Simulation summary

We ran rVV10 on a two-dimensional (2D) nanosheet of PoHgSe₂ (C2/m) (1-layer-thick film) and found that its electron effective mass is 0.34 m_e.
When Mg₂Ca₆N (111) (Fm3̄m) (d_slab = 5.9 Å) is calculated with HSEsol, the computed band gap is 0.0 eV.
We ran DFT-HSE06 on Pb₃SnCs₄Br₁₂ (I4/m) and found that its formation energy is -1.4 eV/atom.
We ran GW (G0W0@HSE06) on KCsI₂O₆ (Pm) and found that its computed band gap is 5.1 eV.
When TiFePt2 (P4/mmm) is calculated with DFT-r2SCAN (remark: doubtful), the density of states within about 0.4 eV of the Fermi level is 0.446 states/eV per atom, the spin polarisation near the Fermi level is -59.14 % and the largest spin moment on one atom is 2.859 μB.
We ran vdW-DF3-opt1 on YSbS₃ (P2₁/m) and found that its computed smallest direct gap is 0.829 eV.
We ran r2SCAN+rVV10 on LiNi2Si (Fm-3m) and found that its computed band gap is 0.0 eV.
When Si substituting for As in MgPt5As (P4/mmm) (1 in 4) is calculated with TPSS, the density of states within about 0.4 eV of the Fermi level is 0.482 states/eV per atom.
We ran mBEEF on ZnCdBeTe₃ (112̄0) (P3m1) (d_slab = 6.4 Å) and found that its electron affinity is 3.7 eV.
We ran PET-MAD-S 1.6+D3(BJ) (machine-learned potential) on InNa₄Br₅ (100) (I4/m) (d_slab = 14.4 Å) and found that its surface energy is 0.3 J/m2.
We ran DFT-HSE06 on Cs substituting for Ba in BaRhIrSn2 (I-4m2) (1 in 5) and found that its substitution energy is 2.3 eV.
When a neutral tin vacancy defect (site 3 of 3) in Sn₄GaMg₃Sr₂ (P4̄m2) (30-atom supercell) is calculated with r2SCAN+SOC, the density of states within about 0.4 eV of the Fermi level is 0.339 states/eV per atom.
We ran DFT-PBEsol on Ga₃Ag₃Ca (P2₁/m) (remark: without LO-TO splitting) and found that its highest zone-center phonon is 213 cm-1.
When CCOC (100) (I4/mmm) (d_slab = 5.7 Å) is calculated with DFT-HSE06, the density of states within about 0.2 eV of the Fermi level is 0.065 states/eV per atom.
We ran DFT-HSE06 on a neutral lutetium-on-yttrium antisite defect (site 2 of 3) in LuY₃La₂O₉ (P3m1) (supercell size: 45 atoms, reference: pure elements) (remark: doubtful: it includes the strain energy of another functional's geometry) and found that its formation energy is 0.3 eV.
We ran HSE12s on the (100) surface of WCr5 (C2/m) (8.6 Å film) (remark: doubtful: it includes the strain energy of another functional's geometry) and found that its surface energy is 3.9 J/m2.
We ran PET-OMat-S (machine-learned potential) on a neutral germanium vacancy defect (site 2 of 3) in Fe₆ZrGe₆ (P6/mmm) (supercell size: 39 atoms, reference: pure elements) (remark: not the ground state) and found that its formation energy is 1.3 eV.
We ran r2SCAN+SOC on Mo₈Ti (110) (I4/mmm) (d_slab = 13.3 Å) (remark: doubtful) and found that its density of states within about 0.2 eV of the Fermi level is 0.723 states/eV per atom.
We ran DFT-r2SCAN on Ga5Al3As6Sb2 (Pm) and found that its lattice constant a is 8.202 Å, its lattice constant b is 4.099 Å and its lattice constant c is 12.24 Å.
We ran DFT-HSE06 on ScYGe₄ (P2/c) and found that its volume is 21 Å³/atom.
When ruthenium replacing germanium in stannite copper cadmium germanium selenide (I4̄2m) (sublattice concentration 1/4) is calculated with DFT-r2SCAN, the lattice constant a is 5.769 Å, the lattice constant c is 11.02 Å, the mean distance from the doped site to its 4 nearest neighbours is 2.365 Å and the change in volume per atom is -0.678 %.
We ran r2SCAN+D3(BJ) on a neutral gallium vacancy defect (site 5 of 6) in Ga₈N₇P (Cm) (supercell size: 32 atoms, reference: pure elements) and found that its formation energy is 6.5 eV.
We ran DFT-HSE06 on HgAg₂SiSTe₃ (Cm) and found that its lattice constant a is 9.158 Å, its lattice constant b is 8.664 Å, its lattice constant c is 7.445 Å, its density is 5.980 g/cm³, its mean distance to the nearest neighbour is 2.458 Å and its mean distance from Si to its nearest neighbour is 2.078 Å.
When neutral interstitial magnesium in InZn₂Mg₅ (Fmmm) (32-atom supercell) is calculated with DFT-r2SCAN (remark: doubtful: the cell, or its vacuum, may be too small for this result), the largest shift of a host atom is 1.639 Å.